formula  space group  case  functional  remark  result  experiment
Pb₂SnSiCl₁₂  C2  -  HSE06@PBE  -  theoretical band gap 3.46 eV  -
rhombohedral Bi₂Se₃  R3̄m  2D sheet, layer count 1  r2SCAN+rVV10  doubtful: it includes the strain energy of another functional's geometry  energy of formation -0.38 eV/atom  -
hessite (Ag₂Te)  -  (001) slab, thickness t = 3.9 Å  r2SCAN+D3(BJ)  doubtful: it includes the strain energy of another functional's geometry  surface energy 0.47 J/m2  -
In3GaAs2Sb2  Pm  neutral Cu interstitial, 32-atom cell  DFT-PBEsol  -  largest shift of a host atom 0.475 Å  -
rock salt ZrN  Fm3̄m  titanium dopant on a zirconium site, site fraction 1/16  DFT (LDA)  doubtful: it includes the strain energy of another functional's geometry  substitution energy 0.45 eV  -
WMoTeS₃  -  2D sheet  HSEsol  doubtful  electron affinity 4.74 eV  -
niningerite (MgS)  -  arsenic dopant on a sulfur site, x_As = 3.7%  DFT-PBE  -  net spin moment of the cell 1 μB; largest spin moment on one atom 0.307 μB  -
GeTe(101̄0)  P6₃/mmc  thickness t = 18.4 Å  DFT-PBEsol  -  mean distance to the nearest neighbour 2.881 Å; distance between the film's outermost nuclei 16.47 Å; shortest distance between two atoms 2.820 Å  -
MgZnSnGeN4  P1  -  PET-OMat-S (machine-learned potential)  -  volume 13.0 Å³/atom  -
TaNbAsP(010)  Imm2  thickness t = 5.1 Å  DFT-PBE  doubtful: it includes the strain energy of another functional's geometry  surface energy 2.53 J/m2  -
CaFCl  P6₃/mmc  lanthanum dopant on a calcium site, site fraction 1/8  DFT (r2SCAN)  -  lattice constant a 3.938 Å  -
GeSi₅  P3̄m1  carbon dopant on a germanium site, site fraction 1/6  PET-OMAD-S (machine-learned potential)  -  substitution energy 0.91 eV  -
Ir  -  thin film exposing the (111) face, thickness ~11 Å, Pd replacing the outermost Ir atoms  RPBE  -  density of states within about 0.2 eV of the Fermi level 1.079 states/eV per atom  -
NaSnS₂(112̄0)  R3̄m  thickness t = 5.8 Å  DFT-PBEsol  -  mean distance to the nearest neighbour 2.636 Å; distance between the film's outermost nuclei 3.804 Å; shortest distance between two atoms 2.523 Å  -
SnPbO2  P4/nmm  sheet, 1 layer  rev-vdW-DF2  -  cleavage energy 0.34 J/m2  -
KTaO₃  Pm3̄m  fluorine dopant on an oxygen site, site fraction 1/21  DFT (r2SCAN)  -  theoretical widest gap near the Fermi level 2.724 eV; theoretical gap between filled and empty levels 0.000 eV  undoped KTaO3 (cubic perovskite, Pm-3m): band gap 3.62 eV (286 K, second of two analyses of same data, Faraday effect)
In₅AlP₄As₂  P3m1  silicon dopant on an arsenic site (next to 4 In), site fraction 1/8  HSE06+D3(BJ)  -  theoretical widest gap near the Fermi level 0.853 eV; theoretical gap between filled and empty levels 0.000 eV  -
FeCoPtNi  Pmmm  silver dopant on a cobalt site, site fraction 1/8  DFT (r2SCAN)  doubtful: it includes the strain energy of another functional's geometry  substitution energy 1.00 eV  -
GaSc₂AlN₄  Pm  -  optB88-vdW  -  mean electron mass 0.35 m_e  -
InGaSbAs(112̄0)  P3m1  thickness t = 8.5 Å  DFT-PBEsol  -  ionization energy 4.89 eV  -
CaMgHf2P4  P4/mmm  neutral Ca interstitial, 32-atom cell  DFT-PBE  -  largest shift of a host atom 2.184 Å  -
CoPt₃Ni₂(110)  P4/mmm  thickness t = 7.5 Å  DFT-PBEsol  -  mean distance to the nearest neighbour 2.540 Å; distance between the film's outermost nuclei 5.625 Å; shortest distance between two atoms 2.514 Å  -
tetragonal SnO  -  antimony dopant on a tin site, site fraction 1/16  DFT (LDA)  doubtful: it includes the strain energy of another functional's geometry  substitution energy 1.09 eV  -
3R-MoSSe  -  2D sheet, 3L  optB86b-vdW  doubtful  mean electron mass 0.55 m_e  -
Cu2SnS3  Cc  (010) surface, 5.7 Å film  DFT-PBEsol  -  surface energy 0.49 J/m2  -
cubic ScN(001)  -  thickness t = 6.7 Å  DFT (r2SCAN)  -  surface energy 1.38 J/m2  -
MgHg2Te3  I-4m2  (100) surface, 9.2 Å film  PBE+D3(BJ)  -  ionization energy 5.17 eV  -
PNbS₄(100)  I4̄  thickness t = 14.1 Å  DFT-PBEsol  doubtful: the cells may differ in a second way, such as a distortion that only some of them made, so their differences needn't come from the stated change  mean distance to the nearest neighbour 2.127 Å; distance between the film's outermost nuclei 17.40 Å; shortest distance between two atoms 1.921 Å  -
V2ClF2Br3  -  sheet  DFT-PBE  -  net moment 0.50 μB/atom  -
Y₃Si₂F  P4̄m2  -  DFT-PBEsol  -  density of states within about 0.4 eV of the Fermi level 0.676 states/eV per atom  -
Co2HfSi2  I4/mmm  Ru substituting for Co, 1 in 10  DFT (LDA)  doubtful: it includes the strain energy of another functional's geometry  substitution energy 0.50 eV  -
BaSrZr₂O₆  Fm3̄m  -  rigid-ion Morse (force field)  -  Poisson's ratio (Hill average) 0.261; longitudinal speed of sound in a polycrystal 7.448 km/s; transverse speed of sound in a polycrystal 4.234 km/s; elastic Debye temperature 573.6 K  -